First-principles data

Calculations on SrFeGe3 [I4mm] with r²SCAN yield an orbital-resolved DOS at EF for Sr 4d (eV⁻¹ per Sr atom) of 0.13, an orbital-resolved DOS at EF for Fe 3d (eV⁻¹ per Fe atom) of 0.80, an orbital-resolved DOS at EF for Ge 4s (eV⁻¹ per Ge atom) of 0.038 and an orbital-resolved DOS at EF for Ge 4p (eV⁻¹ per Ge atom) of 0.19.